Simulation summary

* C10H5ClO3 [P-1, No. 2]: r2SCAN+rVV10 shifted to the HSE06 gap refractive index at 589 nm (at 17° from b) 1.55, refractive index at 589 nm (at 16° from a) 2.06, refractive index at 589 nm (at 15° from c) 2.19
* C16H15N5O [P-1, No. 2]: r2SCAN+rVV10 shifted to the HSE06 gap refractive index at 589 nm (at 46° from c) 1.62, refractive index at 589 nm (at 20° from a) 1.84, refractive index at 589 nm (at 46° from b) 2.02
* RbBiTeSe [R3m]: r2SCAN shifted to the HSE06 gap+SOC refractive index at 589 nm (across c) 3.87, refractive index at 589 nm (along c) 3.65
* CaGa2I6 [R3, No. 146]: r2SCAN+rVV10 shifted to the HSE06 gap refractive index at 589 nm (across c) 2.23, refractive index at 589 nm (along c) 2.17
* MnInAlSe4 [I-4, No. 82]: r2SCAN+rVV10 shifted to the HSE06 gap refractive index at 589 nm (across c) 2.61, refractive index at 589 nm (along c) 2.60
* CdMoTeO6 (cadmium telluromolybdate) [P-42_1m, No. 113]: r2SCAN+rVV10 shifted to the HSE06 gap refractive index at 589 nm (across c) 2.30, refractive index at 589 nm (along c) 2.12
* Cs2Al2As2O7 [Imm2, No. 44]: r2SCAN shifted to the HSE06 gap refractive index at 589 nm (along a) 1.73, refractive index at 589 nm (along b) 1.68, refractive index at 589 nm (along c) 1.73
* C8H20AuClN4O2 [C2/c]: r2SCAN+rVV10 shifted to the HSE06 gap refractive index at 589 nm (perpendicular to the bc plane) 1.68, refractive index at 589 nm (along b) 1.72, refractive index at 589 nm (along c) 1.80